Calculated properties

InGaZnO<sub>4</sub> in the amorphous state, O atom (of a hydroxyl; neighbours Ga at 2.00 Å (which has 5 O), In at 2.28 Å (5 O); H at 0.982 Å; 0.98 Å from the defect) at interstitial H (charge +1; as a hydroxyl; nearest metals Ga at 2.4 Å, In at 2.6 Å, Ga at 2.8 Å, Ga at 2.9 Å and Zn at 3.0 Å); r2SCAN ΔSCF (remark: a learned potential made the glass; includes a lasting rearrangement of the glass; without the cell's charged background, about 0.2 eV higher per unit of positive charge); core-level O 1s binding-energy shift (relative to its element's mean in the defect-free film): 0.90 eV